First-principles data

According to RPBE//rev-vdW-DF2, atomic I adsorbed on Ru(0001) precovered with 2.9 PF3 per nm² (1.02 nm² cell) (remark: the same calculation in rev-vdW-DF2 missed its lab check on clean surfaces) has an adsorption energy (negative values indicate binding) of -2.86 eV and a change in adsorbate binding energy from the clean surface (positive = weakened, negative = strengthened) of 0.11 eV.
According to rev-vdW-DF2, Si2Cl6 on Si-terminated NiSi2(111) with 5.2 preadsorbed CO per nm² (1.15 nm² surface supercell) (remark: this method missed its lab check on clean surfaces) has an adsorption energy (negative values indicate binding) of -0.61 eV and a change in adsorbate binding energy from the clean surface (positive = weakened, negative = strengthened) of -0.12 eV.
At the vdW-DF2 level, acetic acid adsorbed on bare Ni(100) (coverage 1.04 per nm², intact) (remark: the same calculation in r2SCAN+rVV10 missed its lab check) shows an E_ads (negative for stable adsorption) of -0.24 eV.
According to RPBE-D3//r2SCAN+rVV10, amorphous Si3N4 with 4.3 F and 4.3 NH per nm², with adsorbed NH2 (molecular adsorption, coverage 0.86 nm⁻²) (remark: not checked against measurements; one small patch, and a learned potential made the glass; the surface is metastable, as it has a lower form; a bond of the surface opens) has an E_ads (negative for stable adsorption) of -1.72 eV.
According to rev-vdW-DF2, RuCl2(CO)3 adsorbed on Ru/Si-terminated CsCl-type RuSi(110) precovered with 4.1 I per nm² (0.97 nm² cell) (remark: this method missed its lab check on clean surfaces) has an adsorption energy (negative values indicate binding) of -1.77 eV.
According to RPBE-D3//r2SCAN+rVV10, HBr adsorbed on H-terminated 4H-SiC(000-1), with one H on each top C atom (molecular adsorption, coverage 1.02 nm⁻²) (remark: not checked against measurements) has an E_ads (negative for stable adsorption) of -0.23 eV.
According to optB88-vdW//rev-vdW-DF2, Al(CH3CH(CH2)CH3)3 adsorbed on Al/Sc-terminated Al3Sc(111) precovered with 2.0 acac per nm² (2.03 nm² cell, acac: acetylacetonate) (remark: the same calculation in rev-vdW-DF2 missed its lab check on clean surfaces) has an adsorption energy (negative values indicate binding) of -1.29 eV.
At the optB88-vdW//rev-vdW-DF2 level, adsorbed I on PF3-precovered (4.4 nm⁻²) Si-terminated PtSi(011) (cell axes ordered b < a < c) (1.58 nm² surface supercell) (remark: the same calculation in rev-vdW-DF2 missed its lab check on clean surfaces; the layer rearranges into a lower form than its reference; an adsorbed state may be short-lived; the search may have missed a lower arrangement of the layer) shows an adsorption energy (negative values indicate binding) of -2.31 eV and a change in adsorbate binding energy from the clean surface (positive = weakened, negative = strengthened) of 0.41 eV.